Calculated properties

h-BN (P63/mmc), vacancy of N next to interstitial H, at the measured lattice, charge +1, spin 1/2, about Cs symmetry, nucleus: B with 3 N at 1.42 to 1.45 Å, 2.5 Å from the atom with the most spin by PBEsol on HSE06 geometries (remark: this charge is never the stable one) -> isotropic hyperfine parameter a for ¹¹B 24.0 MHz, ¹¹B anisotropic hyperfine constant b (A∥ = a + 2b) 1.48 MHz, C_Q(¹¹B) 3.46 MHz, site spin magnetisation (Voronoi-cell integration) 0.007 electrons